Simulation summary

formula	space group	system	theory	result
TlBiP2S6	P21, no. 4	-	r2SCAN+rVV10	formation energy per atom -0.44 eV per atom
TlSbO3	Fd-3m, no. 227	-	G0W0 with spin-orbit coupling	theoretical band gap 1.27 eV
TaNbW	I4mm, no. 107	-	DFT (r2SCAN)	mass per unit volume 14.71 g/cc; energy relative to the most stable decomposition products 21 meV atom⁻¹; cohesive energy per atom 7.50 eV per atom; Fermi-level density of states 0.95 per eV per atom
Pb2TeI2	R-3m, no. 166	temperature: 300, bands: hse06, carriers: holes, doping: 19	phonons at Γ and the response to a field (r2SCAN+rVV10)	ε_static as supplied to AMSET 36.2; effective polar-mode energy E_po 15 meV
K2NiF4-type Ca2GeO4	I4/mmm	-	a calculation of effective masses (r2SCAN on HSE06's structure, without spin-orbit coupling)	smallest principal effective mass of holes 0.80 m0; highest hole effective mass in any crystal direction 2.33 m0; energy separation to the next band at the valence band maximum 0.25 eV; smallest vertical gap to the next band up among states near the conduction band edge 1.42 eV; smallest energy separation to the next band among states near the valence band maximum 0.16 eV
Al3BS6	P1, no. 1	-	DFT (r2SCAN)	theoretical E_g (direct) 2.88 eV
1H-CaAlSi	P-6m2, no. 187	-	r2SCAN, from the optical spectrum	intraband plasma frequency 4.34 eV
RbHI2	I4/mcm, no. 140	-	hybrid DFT (HSE06)	theoretical E_g (direct) 4.83 eV